compound  symmetry  system  theory  remark  result
alpha-quartz silica  P3221, #154  C at the O position neighboring the F interstitial, charge 0, spin 1/2, about C1 symmetry, nucleus: O with 2 Si at 1.61 to 1.62 Å, 2.74 Å from the atom with the most spin  PBEsol on HSE06 geometries  -  isotropic ¹⁷O hyperfine coupling a -9.20 MHz; axial ¹⁷O hyperfine coupling b (A∥ = a + 2b) -2.43 MHz; quadrupole coupling eQVzz/h of ¹⁷O -4.83 MHz; net spin on the atom (in its Voronoi cell) 0.016 electrons
atomic F adsorbed on hydroxylated monoclinic ZrO2(001), with 7.5 bridging OH per nm²  -  coverage 0.93 per nm²  HSE06-D3//r2SCAN+rVV10  not checked against measurements; a bond of the surface opens  adsorption energy (negative if bound) -2.28 eV; adsorption energy (against half a free F2 molecule) -1.51 eV
gaseous TiMe⁻  -  triplet, anion of: methyltitanium  r2SCAN-D4//ωB97X-D3(BJ)  the singlet is spin-contaminated, so the true gap is probably about twice this  electronic energy of the singlet relative to the triplet 0.50 eV
CHCHCHC(ads) → CCHCHC(ads) + H(ads) on Si-terminated NbSi2(10-12)  -  -  harmonic transition-state theory on optB88-vdW//rev-vdW-DF2  the same calculation in rev-vdW-DF2 missed its lab check on barriers  log10 of the forward rate constant in s⁻¹ (200 °C) 5.1; log10 of the forward rate constant in s⁻¹ (300 °C) 6.5; log10 of the forward rate constant in s⁻¹ (400 °C) 7.5; log10 of the backward rate constant in s⁻¹ (300 °C, per site at unit coverages) 6.7
amorphous In-Ga oxide (In:Ga = 1:1)  -  Ga atom (bonded to 5 O; to 4 O without the defect; 3.21 Å from the defect) at interstitial H (charge -1; as H on metal; nearest metals Ga at 1.5 Å, In at 1.9 Å, In at 3.1 Å, Ga at 3.2 Å and Ga at 3.2 Å)  r²SCAN  not checked against measurements; a learned potential made the glass; usually not the lowest form at this charge; without the cell's charged background, about 0.2 eV higher per unit of positive charge; with the core hole its sign may differ  initial-state Ga 1s binding-energy shift (relative to its element's mean in the defect-free film) -0.07 eV; initial-state Ga 1s binding-energy shift (relative to the same atom without the defect) -0.14 eV
clean Si(001)-(2×1) surface with Sb as the topmost atomic layer  -  reaction P (adatom) + Sb (top layer) → P (top layer) + Sb (adatom) (incorporation of an adatom), surface cell area 2.36 nm²  r2SCAN+rVV10  includes a rearrangement of the surface  mean length of the P atom's bonds to the host (in the top layer) 2.35 Å
interstitial F at the (114)[1-10] symmetric tilt grain boundary in C11b WSi2  -  area per solute atom of 0.82 nm²  GGA-PBEsol  not checked against measurements  Rice-Wang change in the work of separation per solute atom (negative if embrittling) (solute at its most stable site on either fracture surface) -3.47 eV
substitutional Cl at the O site in amorphous InGaZnO4  -  threefold O site in the pristine host with Zn at 1.96 Å and In at 2.03 and 2.08 Å, E_F = E_C, ½Cl2 and ½O2 as references  DD-PBE0  a learned potential made the glass; not checked against measurements; one site in one model  formation energy (charge +1) 1.78 eV
3R-molybdenum disulphide  R3m, #160  Mg at the Mo position, growth conditions chosen to minimise the dopant's formation energy, chemical potentials of -3.38 eV (Mg) and -2.94 eV (Mo) referenced to the elements  r2SCAN+rVV10 with HSE06 band edges  a lower state may be missing; not checked against measurements  formation energy with Fermi level at valence band top (charge -1) 4.26 eV; formation energy with Fermi level at valence band top (charge -2) 5.13 eV; formation energy with Fermi level in mid gap 3.55 eV
gas-phase dissociative ionization e⁻ + AlCl2(NEt2) → AlCl(NEt2)⁺ + Cl + 2 e⁻  -  -  PBE0-D3(BJ)//ωB97X-D3(BJ)  not checked against measurements  thermochemical threshold energy at 0 K 11.43 eV
gaseous GaH3  -  -  HSE06-D3(BJ)//r2SCAN+rVV10  only r2SCAN+rVV10 has a lab check's verdict  dimerisation energy (per dimer, negative if bound) -1.25 eV
HfI4 adsorbed on diamond(100)-(2×1), with one H on each dimer atom  -  coverage 0.99 per nm², intact  r2SCAN+rVV10  -  deformation energy of the surface 0.00 eV; deformation energy of the adsorbate 0.00 eV; interaction energy of the deformed adsorbate and surface -0.52 eV; nonlocal dispersion term of the adsorption energy -0.46 eV; zero-point energy change on adsorption 0.00 eV; highest harmonic wavenumber of the adsorbate 219 cm-1